harmonic transition-state theory on r²SCAN+rVV10//rev-vdW-DF2 predicts that the reaction Ni(tmeda)Cl2* + SiH3* → Ni(tmeda)Cl* + SiH3Cl* on Ni-terminated δ-Ni2Si(100) (axes b < a < c) (tmeda: tetramethylethylenediamine) (remark: the same calculation in rev-vdW-DF2 missed its lab check on barriers) has a log10 of the forward rate constant in s⁻¹ (200 °C, per site at unit coverages) of 1.7, a log10 of the forward rate constant in s⁻¹ (300 °C, per site at unit coverages) of 3.8, a log10 of the forward rate constant in s⁻¹ (400 °C, per site at unit coverages) of 5.3 and a log10 of the backward rate constant in s⁻¹ (300 °C, per site at unit coverages) of -3.5.
harmonic transition-state theory on rev-vdW-DF2 gives the reaction Ru(cyclo[CH2CHCHCHCHCH])(PhEt)* → Ru(PhEt)* + cyclo[CH2CHCHCHCHCH]* on Ru(10-15) (PhEt: ethylbenzene) (remark: this method missed its lab check on barriers; the barrier may be far too high, as the path may not begin at the reactant's lowest pose; no saddle, as the path falls straight to the products) a log10 of the forward rate constant in s⁻¹ (200 °C) of 6.9, a log10 of the forward rate constant in s⁻¹ (300 °C) of 8.0, a log10 of the forward rate constant in s⁻¹ (400 °C) of 8.7 and a log10 of the backward rate constant in s⁻¹ (300 °C, per site at unit coverages) of 0.9.
harmonic transition-state theory on rev-vdW-DF2 gives the TiSi(210) surface reaction TiCl2* → TiCl* + Cl* (Si-terminated slab, cell edges b < c < a) (remark: this method missed its lab check on barriers) a log10 of the forward rate constant in s⁻¹ (200 °C) of 1.1, a log10 of the forward rate constant in s⁻¹ (300 °C) of 3.2, a log10 of the forward rate constant in s⁻¹ (400 °C) of 4.7 and a log10 of the backward rate constant in s⁻¹ (300 °C, per site at unit coverages) of 12.5.
harmonic transition-state theory on rev-vdW-DF2 predicts that CHCHO* → C2H2* + O* on Mo(110) (remark: this method missed its lab check on barriers) has a log10 of the forward rate constant in s⁻¹ (200 °C) of 13.0, a log10 of the forward rate constant in s⁻¹ (300 °C) of 13.1, a log10 of the forward rate constant in s⁻¹ (400 °C) of 13.1 and a log10 of the backward rate constant in s⁻¹ (300 °C, per site at unit coverages) of -7.9.